## H-terminated Si(111) (one H per surface Si atom), reaction Si-H* + MgCp2 → Si-Mg(C5H5)* + CpH (ligand exchange on a hydrogen-ended surface), 1.15 nm² supercell
transition-state theory on HSE06-D3(BJ)//r2SCAN+rVV10 results
remark: not checked against measurements
lg(k/s⁻¹) for passage over the barrier from the adsorbed state at 100 °C: -6.3
lg(k/s⁻¹) for passage over the barrier from the adsorbed state at 200 °C: -2.3
lg(k/s⁻¹) for passage over the barrier from the adsorbed state at 300 °C: 0.4
lg(k/s⁻¹) for passage over the barrier from the adsorbed state at 400 °C: 2.3

## Ru(0001) with 1.0 O/nm² on the terrace, etch step *Ru + *O → RuO(g) (the Ru is an adatom, and takes O from the terrace), 1.01 nm² surface cell
transition-state theory on rev-vdW-DF2//r2SCAN+rVV10 results
remark: not checked against measurements; its electronic state is in doubt; the products lie above the transition state
log10(k/s⁻¹) for barrier crossing at 25 °C: 8.1
log10(k/s⁻¹) for barrier crossing at 250 °C: 10.3
log10(k/s⁻¹) for barrier crossing at 600 °C: 11.5